Task: estimate the PBEsol at r2SCAN's lattice result for Ti on Si's site next to interstitial C in 4H-SiC [P63mc] (4H polytype, charge -2, Cs symmetry).
Answer: carbon–carbon bond distance in the defect centre 1.455 Å